Computed values

formula	system	theory	remark	¹H isotropic hyperfine coupling constant [MHz]	¹H dipolar hyperfine coupling T (A∥ = a_iso + 2T) [MHz]	site spin magnetisation (Voronoi-cell integration) [electrons]
theta-Al₂O₃	(Hᵢ + Hᵢ) complex, charge -1, spin 1/2, about C1 symmetry, nucleus: H with 1 O at 1.50 Å, part of the defect and with the most spin	r²SCAN on HSE06 geometries	this charge is never the stable one	876	9.83	0.511